Calculated properties

| crystal | space group | case | theory | remark | result | experimental value |
|---|---|---|---|---|---|---|
| IrPdCuAl | F-43m | - | HSE06 | - | computed band gap 0.00 eV | - |
| VGaRu2 intermetallic | P4/mmm | - | SevenNet-l3i5 (machine-learned potential) | without LO-TO splitting | highest zone-center phonon frequency 226 cm⁻¹ | - |
| Cd2GeSiAs4 | I-4 | - | PET-MAD-S 1.6 (machine-learned potential) | - | lowest optical phonon at the zone centre (negative if imaginary) 52.51 cm⁻¹; mean lattice thermal conductivity at 300 K 7.680 W/(m K); lattice thermal conductivity across the c axis at 300 K 7.808 W/(m K); lattice thermal conductivity along the c axis at 300 K 7.426 W/(m K); mean lattice thermal conductivity at 300 K with a single isotope of each element 7.803 W/(m K) | - |
| NbMoSi2 | P3m1 | - | HSE06 | - | density of states within about 0.2 eV of the Fermi level 0.359 states/eV per atom | - |
| Sc2RuIn intermetallic | P4/mmm | at 1.5 GPa | SCAN | - | density of states within about 0.2 eV of the Fermi level 0.329 states/eV per atom; mean Fermi velocity 5.919 10⁵ m/s | - |
| MnPd2In intermetallic | Fm-3m | -1.5% biaxial strain in the (001) plane | LDA | - | net magnetic moment 1.00 μB per atom | - |
| SrInS2Cl | C2/m | on the lattice of SrBiS2Cl | evGW0@r2SCAN | - | computed band gap 2.84 eV | - |
| BaCa3O4 | P63/mmc | - | HSE06 | - | computed band gap 3.43 eV | - |
| CdI2-type PtO2 | - | - | rVV10 | - | formation energy -0.61 eV per atom | PtO2 (phase not stated): formation enthalpy -133.3 kJ/mol |
| Sc2RuCo | Fm-3m | - | PET-OMAD-S (machine-learned potential) | without LO-TO splitting | highest zone-center phonon frequency 268 cm⁻¹ | - |
| Mg3Zn4S5Se2 | R3m | +2.4% shear strain between [0001] and [11-20] | HSE06 | - | mean distance to the nearest neighbour 2.399 Å; shortest distance from Mg to its first shell of neighbours 2.427 Å; longest distance from Mg to its first shell of neighbours 2.570 Å | - |
| kesterite AgCuZnSnSe4 | - | - | PET-OMat-S (machine-learned potential) | - | formation energy -0.37 eV per atom | - |